Calculated properties

With r²SCAN+rVV10, we obtain for BuNH2 adsorbed on hydroxylated anatase TiO2(001), with 4.7 terminal OH per nm² (coverage 0.78 per nm², intact) (remark: the real surface's reconstruction is left out; at best metastable, as a reacted form is lower in r2SCAN+rVV10) a shortest N_ads–Ti_surf bond distance of 2.25 Å and a largest adsorption-induced change in C-N bond length of 0.020 Å.
Calculations on Al(NMe2)3 adsorbed on bare TiN(100) (intact molecule, surface coverage 0.86 nm^-2) with r²SCAN+rVV10 yield a shortest N_ads–Ti_surf bond distance of 2.28 Å, a shortest Al_ads–N_surf bond distance of 1.92 Å, a largest adsorption-induced change in Al-N bond length of 0.132 Å and a largest adsorption-induced change in C-N bond length of 0.021 Å.
Calculations on SiMe3(NMe2) adsorbed on bare C54-TiSi2(001) (intact molecule, surface coverage 0.64 nm^-2) with r²SCAN+rVV10 (remark: the thin slab distorts; the surface is metastable, as it has a lower form; a bond of the surface opens) yield a shortest N_ads–Ti_surf bond distance of 2.40 Å, a largest adsorption-induced change in Si-N bond length of 0.095 Å and a largest adsorption-induced change in C-N bond length of 0.042 Å.
With r²SCAN+rVV10, we obtain for Me2NH/Ti(0001) (clean surface) (intact molecule, surface coverage 0.84 nm^-2) (remark: the slab's magnetism is unchecked; the slab's magnetism is probably much exaggerated) a shortest N_ads–Ti_surf bond distance of 2.29 Å and a largest adsorption-induced change in C-N bond length of 0.023 Å.